When the Σ51 (117)[1-10] symmetric tilt grain boundary in diamond-cubic Si is calculated with DFT-r2SCAN (remark: not checked against measurements), the work of cleaving the perfect crystal on the boundary's planes is 3.43 J/m². When methoxo(methyl)bis(methylcyclopentadienyl)hafnium adsorbed on a full inhibitor layer of butylphosphonic acid (bound by BuPO3H2 → PC4H10O3* + ½ H2; 5.7 per nm²) on clean (0001) surface of ruthenium (A = 1.57 nm² per cell) is calculated with r2SCAN+rVV10 (remark: the reference layer relaxed to a lower form), the shortest distance from the molecule's H to an inhibitor's H is 2.19 Å, the height of the precursor's Hf above the undisturbed layer's top heavy atom is 2.9 Å and the net Bader charge of the adsorbed molecule is 0.00 e.